With DFT (r2SCAN), we obtain for trigonal CsKAsH (space group P3m1, No. 156) (remark: without LO-TO splitting) a highest-frequency Γ mode without LO–TO splitting of 1976 1/cm.

With r2SCAN+D4+SOC, we obtain for monoclinic InSb3SeTe5 (space group Pm, No. 6) a formation energy from the elements of -0.22 eV atom⁻¹.

Calculations on tetragonal KCuH2 (space group I-42d, No. 122) with PBEsol+D3(BJ) yield an average volume per atom of 12.1 Å³/atom.

Calculations on rhombohedral Zr3Mo3N4 (space group R32, No. 155) with DFT-PBEsol yield a lowest Γ-point phonon frequency excluding acoustic modes (imaginary reported as negative) of 151.2 1/cm, a ρab (phonon-limited, 300 K) of 71.35 μΩ cm, an e-ph resistivity at 300 K (I ∥ c) of 58.69 μΩ cm, an electron-phonon coupling strength λ of 0.586 and an electron mean free path λ (300 K) of 2.631 nm.

Calculations on hexagonal NaPbSb (space group P63mc, No. 186) with PET-MAD-S 1.6+D3(BJ) (machine-learned potential) yield a lowest Γ-point phonon frequency excluding acoustic modes (imaginary reported as negative) of 35.90 1/cm.

With PET-OMAD-S (machine-learned potential), we obtain for Ga2AlBSb4 (space group P-42m) an average volume per atom of 25.7 Å³/atom.

With DFT (r2SCAN), we obtain for hexagonal Y3CuSi2Al3 (space group P-62m, No. 189) (on the lattice of Y3CuGa2Al3) a ρab (phonon-limited, 300 K) of 34.76 μΩ cm, an e-ph resistivity at 300 K (I ∥ c) of 56.46 μΩ cm, an electron-phonon coupling strength λ of 0.417 and an electron mean free path λ (300 K) of 5.893 nm.

With DFT (r2SCAN), we obtain for monoclinic SrPb5Te6 (space group C2/m, No. 12) a lattice parameter along the a axis of 8.049 Å, a b lattice parameter of 13.94 Å, a c of 8.046 Å, a ρ_calc of 7.372 g/cm^3, an average distance from each atom to its closest neighbor of 3.262 Å and a cell angle beta (conventional cell) of 109.5 deg.